Simulation summary

DFT-r2SCAN gives beryllium monosulfide (BeS) [No. 4] a volume of 15.3 Å³/atom.
r2SCAN+rVV10 gives In31 Ir1 Sb32 [No. 8] a density of 5.80 g/cm³, an energy above competing phases of 65 meV/atom, a cohesive energy of 2.94 eV/atom and a states at Fermi level of 0.10 per eV per atom.
r2SCAN+rVV10 gives the (0001) surface plane of laitakarite (Bi$_{4}$Se$_{2}$S) a surface energy of 0.20 J/m2.
r2SCAN+rVV10 predicts that KAc3Te4 [P63/mmc] has a theoretical band gap of 0.00 eV.
the study of adsorption in HSE06+D4 (starting from r2SCAN's structures) predicts that the (100) surface plane of Mn1 O4 Ti1 [No. 65] (slab: large) has an adsorption energy of OH by HSE06+D4 of 1.83 eV.
derived from HSE06, and from the study of self-trapping (r2SCAN+rVV10, with the carrier's self-interaction removed), with any spin-orbit correction gives TlBaCaY(C$_{2}$O$_{4}$)$_{4}$·8H$_{2}$O [No. 82] a theoretical band gap, with any spin-orbit shift, less the depth of the self-trapped hole's level of 1.82 eV.
DFT-r2SCAN gives Co2 Cu1 Hf1 In1 Sn2 Ta2 [No. 44] a bulk modulus of 153 GPa.
DFT-r2SCAN gives the (100) surface of Hf4C3N [Pm-3m] (remark: on the HfC side of (100), N next to Hf, H to C and Hf) a barrier to splitting adsorbed NH3 in r2SCAN of 0.85 eV and a transition-state energy for splitting NH3 in r2SCAN of -0.08 eV.